Calculated properties

harmonic transition-state theory on r2SCAN+rVV10//rev-vdW-DF2 predicts that CHCHCHC(ads) → CHCHCH(ads) + C(ads) on Rh(100) (remark: the same calculation in rev-vdW-DF2 missed its lab check on barriers) has a base-10 logarithm of the forward reaction rate constant in s⁻¹ at 200 °C of 6.3, a base-10 logarithm of the forward reaction rate constant in s⁻¹ at 300 °C of 7.5, a base-10 logarithm of the forward reaction rate constant in s⁻¹ at 400 °C of 8.3 and a log10 of the reverse rate constant in s⁻¹ at 300 °C, per site at unit coverages of 0.7.